First-principles data

With GGA-PBEsol, we obtain for rhombohedral CsRb3Sc4S8 [R3m] an electron effective mass m* of 0.69 mₑ. Calculations on orthorhombic Cs4Pb2Cl4IBr3 [Amm2] with LAK yield an electron effective mass m* of 0.36 mₑ.